{"formula": "GaP (space group F-43m) doped with 3.9×10²⁰ cm⁻³ Si occupying 1.56% of the Ga sublattice", "case": "neutral dopants arranged periodically, fixed undoped r2SCAN cell, without spin-orbit interaction", "xc": "r²SCAN", "remark": "not checked against measurements", "shift of the valence band edge on doping (aligned at the host's cores) [eV]": -0.025, "spectral weight kept by the valence band edge [%]": 99, "share of the valence band edge on Si [%]": 0.1, "shift of the conduction band edge on doping (aligned at the host's cores) [eV]": -0.068, "spectral weight kept by the conduction band edge [%]": 92, "share of the conduction band edge on Si [%]": 3.2}
{"formula": "wz-CdS (P6_3mc) with 2.78% I substitution on the S sublattice, 5.5×10²⁰ cm⁻³", "case": "ordered neutral dopants, r2SCAN+rVV10 lattice parameters of the pristine host, spin-orbit coupling neglected", "xc": "r²SCAN", "remark": "not checked against measurements", "shift of the valence band edge on doping (aligned at the host's cores) [eV]": -0.018, "spectral weight kept by the valence band edge [%]": 96, "share of the valence band edge on I [%]": 0.8, "shift of the conduction band edge on doping (aligned at the host's cores) [eV]": -0.020, "spectral weight kept by the conduction band edge [%]": 99, "share of the conduction band edge on I [%]": 0.8}
{"formula": "F-43m phase of AlSb with Ge-for-Sb substitution at 6.25% of the Sb positions (doping level 1.1×10²¹ cm⁻³)", "case": "ordered neutral dopants, r2SCAN+rVV10 lattice parameters of the pristine host, spin-orbit coupling neglected", "xc": "LAK on r2SCAN geometries", "remark": "not checked against measurements", "shift of the valence band edge on doping (aligned at the host's cores) [eV]": 0.136, "spectral weight kept by the valence band edge [%]": 99, "share of the valence band edge on Ge [%]": 6.0, "shift of the conduction band edge on doping (aligned at the host's cores) [eV]": 0.089, "spectral weight kept by the conduction band edge [%]": 99, "share of the conduction band edge on Ge [%]": 1.4}
{"formula": "InGaZnO4 (R3m) with Pb on 25% of the In sites (3.1×10²¹ cm⁻³)", "case": "crystal with Ga and Zn in separate layers, periodic array of neutral dopants, at the undoped r2SCAN lattice, no spin-orbit coupling", "xc": "r²SCAN", "remark": "not checked against measurements; its carriers are neither clearly free nor bound", "shift of the valence band edge on doping (aligned at the host's cores) [eV]": 0.001, "spectral weight kept by the valence band edge [%]": 99, "share of the valence band edge on Pb [%]": 0.1}
{"formula": "anatase TiO2 (I41/amd) doped with Sb on 3.12% of the Ti sites (9.1×10²⁰ cm⁻³)", "case": "neutral dopants arranged periodically, fixed undoped r2SCAN cell, without spin-orbit interaction", "xc": "r²SCAN", "remark": "not checked against measurements", "shift of the valence band edge on doping (aligned at the host's cores) [eV]": -0.055, "spectral weight kept by the valence band edge [%]": 99, "share of the valence band edge on Sb [%]": 0.1, "shift of the conduction band edge on doping (aligned at the host's cores) [eV]": 0.055, "spectral weight kept by the conduction band edge [%]": 95, "share of the conduction band edge on Sb [%]": 0.1}
{"formula": "carbon-doped GaAlAs2 (P-4m2) with [C_Al] = 1.4×10²¹ cm⁻³ (12.5% of that sublattice)", "case": "ordered alloy, periodic dopants in charge state q = 0, undoped lattice parameters from r2SCAN, w/o SOC", "xc": "TASK on r2SCAN geometries", "remark": "not checked against measurements", "shift of the valence band edge on doping (aligned at the host's cores) [eV]": 0.035, "spectral weight kept by the valence band edge [%]": 95, "share of the valence band edge on C [%]": 1.2, "spin splitting of the valence band edge (minority minus majority) [eV]": 0.033, "shift of the conduction band edge on doping (aligned at the host's cores) [eV]": -0.112, "spectral weight kept by the conduction band edge [%]": 88}
{"formula": "substitutionally Ta-doped Zn2SnO4 (P4122) (25% of Sn sites, 3.1×10²¹ cm⁻³)", "case": "neutral dopants arranged periodically, fixed undoped r2SCAN cell, without spin-orbit interaction", "xc": "LAK on r2SCAN geometries", "remark": "not checked against measurements", "shift of the valence band edge on doping (aligned at the host's cores) [eV]": -0.124, "spectral weight kept by the valence band edge [%]": 95, "share of the valence band edge on Ta [%]": 0.4, "shift of the conduction band edge on doping (aligned at the host's cores) [eV]": 0.162, "spectral weight kept by the conduction band edge [%]": 94, "share of the conduction band edge on Ta [%]": 1.9}
{"formula": "Si3Ge (P-4m2) doped with tin to 3.8×10²⁰ cm⁻³ (1.04% of the silicon sites)", "case": "ordered-alloy crystal, periodically repeated neutral dopant, C2v site next to 2 Si and 2 Ge, fixed undoped r2SCAN cell, no spin–orbit coupling", "xc": "TASK on r2SCAN geometries", "remark": "not checked against measurements; another form is close in energy, and other methods may prefer it", "shift of the valence band edge on doping (aligned at the host's cores) [eV]": 0.021, "spectral weight kept by the valence band edge [%]": 98, "share of the valence band edge on Sn [%]": 2.1, "shift of the conduction band edge on doping (aligned at the host's cores) [eV]": 0.001, "spectral weight kept by the conduction band edge [%]": 99, "share of the conduction band edge on Sn [%]": 0.8}
{"formula": "In-site-doped In2O3 (Ia-3) with [Se]/([Se] + [In]) = 3.12% (9.5×10²⁰ cm⁻³)", "case": "periodic supercell, dopant charge state q = 0, site next to 6 O, undoped r2SCAN cell parameters, site point group 1, SOC not included", "xc": "HSE06 on r2SCAN geometries", "remark": "not checked against measurements; another form is close in energy, and other methods may prefer it", "shift of the valence band edge on doping (aligned at the host's cores) [eV]": -0.029, "spectral weight kept by the valence band edge [%]": 86, "share of the valence band edge on Se [%]": 0.1, "shift of the conduction band edge on doping (aligned at the host's cores) [eV]": 0.057, "spectral weight kept by the conduction band edge [%]": 85, "share of the conduction band edge on Se [%]": 2.8}
{"formula": "γ-InSe (R3m) with 6.25 % of the In atoms substituted by Ge, i.e. 1.1×10²¹ Ge per cm³", "case": "bulk layered crystal, periodic neutral dopants, site beside 3 Se and 1 In (upper half of its layer, along z), undoped r2SCAN+rVV10 lattice, site symmetry 3m, no SOC", "xc": "r2SCAN on r2SCAN+rVV10 geometries", "remark": "not checked against measurements; another form is close in energy, and other methods may prefer it; its carriers are neither clearly free nor bound", "shift of the valence band edge on doping (aligned at the host's cores) [eV]": -0.039, "spectral weight kept by the valence band edge [%]": 99, "share of the valence band edge on Ge [%]": 1.2}
{"formula": "4H-SiC (space group P6₃mc) in which Se replaces 2.78% of the Si atoms (1.3×10²¹ cm⁻³)", "case": "periodically repeated neutral dopants, k site coordinated by 4 C, r2SCAN lattice constants of the pristine host, site symmetry 3m, no SOC", "xc": "LAK on r2SCAN geometries", "remark": "not checked against measurements; another form is close in energy, and other methods may prefer it", "shift of the valence band edge on doping (aligned at the host's cores) [eV]": -0.049, "spectral weight kept by the valence band edge [%]": 98, "share of the valence band edge on Se [%]": 0.5, "shift of the conduction band edge on doping (aligned at the host's cores) [eV]": -0.124, "spectral weight kept by the conduction band edge [%]": 86, "share of the conduction band edge on Se [%]": 15}
{"formula": "MgZnO2 (Pmc21) with 12.5% of the Mg sites occupied by In (2.6×10²¹ cm⁻³)", "case": "ordered alloy, periodic dopants in charge state q = 0, undoped lattice parameters from r2SCAN, w/o SOC", "xc": "HSE06 on r2SCAN geometries", "remark": "not checked against measurements", "shift of the valence band edge on doping (aligned at the host's cores) [eV]": -0.084, "spectral weight kept by the valence band edge [%]": 97, "share of the valence band edge on In [%]": 0.6, "shift of the conduction band edge on doping (aligned at the host's cores) [eV]": -0.761, "spectral weight kept by the conduction band edge [%]": 92, "share of the conduction band edge on In [%]": 16}